When hexagonal close-packed Mg is calculated with LDA (VWN), the electronic density of states near the Fermi level (within about 0.4 eV) is 0.413 states/eV per atom.
We ran DFT-LDA on orthorhombic ordered Ta0.5Nb0.5WMo (space group Amm2) (m/n superlattice, m = 1, n = 1) and found that its electronic density of states near the Fermi level (within about 0.4 eV) is 0.501 states/eV per atom.